HSE06 hybrid DFT predicts that tetragonal NbZn$_{2}$Ag [P4/mmm] has a ΔE$_{f}$ of -0.09 eV per atom.
r2SCAN meta-GGA gives monoclinic CuAgGe$_{2}$N$_{2}$O$_{2}$ [Pm] a ΔE$_{f}$ of -0.58 eV per atom.
GGA-PBEsol predicts that orthorhombic CuSnSb$_{2}$ [Cmmm] has a ΔE$_{f}$ of 0.09 eV per atom.
GGA-PBEsol gives orthorhombic HfTiS$_{4}$ [Imma] a ΔE$_{f}$ of -1.46 eV per atom.
GGA-PBEsol predicts that trigonal Nb$_{6}$CN$_{2}$ [P312] has a ΔE$_{f}$ of -0.93 eV per atom.
GGA-PBEsol predicts that rhombohedral Sc$_{2}$TeS [R3m] has a ΔE$_{f}$ of -1.65 eV per atom.
rev-vdW-DF2 predicts that In6NP4As [P3m1] has a ΔE$_{f}$ of -0.07 eV per atom.
SCAN gives tetragonal Rb$_{2}$AlH$_{5}$ [P4/mmm] a ΔE$_{f}$ of -0.33 eV per atom.